Calculated properties

| Crystal | Symmetry | System | Functional | Remark | Work function [eV] |
|---|---|---|---|---|---|
| Ba₃Cu₂O₅ (0 1 0) | Immm | 8.1 Å thin film | GGA-PBEsol | - | 3.29 |
| Ca₂PtPd (1 1 0) | Fm-3m | 9.7 Å thin film | HSEsol | - | 3.07 |
| La3AuAg3 | Imm2 | (010) surface, 9.4 Å film | HSE03 | - | 3.23 |
| Y₂PtSi | - | (001) thin film, around 7 Å in thickness, indices relative to the ordered structure's axes | HSEsol+SOC | - | 2.57 |
| HfTiNbN₃ (11-20) | P3m1 | 7.7 Å thin film | BLYP | - | 2.68 |
| VWRu | - | (100) thin film, about 8 Å thick, with osmium in place of the outermost ruthenium | GGA-PBEsol | - | 4.16 |
| Ta₇Nb (1 0 0) | I4/mmm | 9.3 Å thin film | r²SCAN | - | 4.89 |
| CaYS₂ (1 1 0) | P4/mmm | 8.3 Å thin film | MVS | doubtful | 1.88 |
| Ca3PdAl3Ge2 | P-62m | (10-10) surface, 6.0 Å film | GGA-PBEsol | - | 3.36 |
| Cs₂TlRuF₆ (1 1 0) | Fm-3m | 9.8 Å thin film | GGA-PBEsol | - | 3.69 |
| Nb₂Ni₃Si Laves phase (10-10) | - | 4.2 Å thin film | DFT-LDA | - | 4.39 |
| ScNiP (0 0 1) | Pnma | 10.5 Å thin film | GGA-PBEsol | - | 3.04 |
| RuCoNi₂ (11-20) | P-6m2 | 5.1 Å thin film | BEEF-vdW | - | 4.70 |
| TiIrCuAl (1 1 0) | F-43m | 6.4 Å thin film | r²SCAN | - | 4.36 |
| Zr₂TiTe₆ | - | neutral antisite zirconium on the tellurium sublattice (next to 2 Ti and 1 Zr) in a sheet, 27-atom simulation cell | r²SCAN | doubtful | 4.81 |
| NbPd₈ (1 0 0) | I4/mmm | 8.2 Å thin film | r2SCAN+D3(BJ)-ATM | - | 4.72 |
| FeCo₂ (0 0 1) | C2/m | 7.9 Å thin film | r²SCAN | - | 4.13 |
| ScPd6Sn2 | P-62m | (10-10) surface, 6.5 Å film | r2SCAN+SOC | - | 4.63 |
| Nb₄Ru₅Zn (1 1 0) | P4/mmm | 8.9 Å thin film | r²SCAN | - | 4.51 |
| Au₂In (1 0 1) | I4/mcm | 9.1 Å thin film | HSE12s | - | 4.52 |
| Mn₃Fe₄ (1 1 0) | C2/m | 11.4 Å thin film | GGA-PBEsol | doubtful | 4.68 |
| Hf₃Zr₂Mn (1 0 0) | Cmmm | 7.3 Å thin film | TM | - | 4.24 |
| Zr₃VTe₈ | R-3m | nanosheet, 1-layer | DFT-LDA | - | 5.22 |
| PbZnSeTe | - | lead-site thallium in a sheet, 1 out of 9 | r²SCAN | doubtful | 5.70 |
| IrIn2 | I4/mcm | (101) surface, 6.4 Å film | r²SCAN | - | 4.52 |
| HfTi₂Al₂ | - | (100) thin film, about 7 Å thick, orientation given in the ordered crystal's axes, with indium in place of the outermost aluminum | GGA-PBEsol | - | 4.05 |
| Pd3NiCu2 | P4/mmm | (110) surface, 6.2 Å film | HISS | doubtful | 4.78 |
| Y₂Ni₃B₆ (0 1 0) | Cmmm | 12.9 Å thin film | GGA-PBEsol | - | 3.18 |
| BaPdCuGa (11-20) | R3m | 8.7 Å thin film | r²SCAN | - | 2.99 |
| Au₂SnSb (11-20) | R3m | 10.3 Å thin film | HISS+SOC | - | 4.59 |
| BaMg | P4/mmm | (101) surface, 12.1 Å film | r²SCAN | - | 2.46 |
| CoGa₂Al₆ (0 0 1) | Immm | 12.5 Å thin film | HSE | - | 4.50 |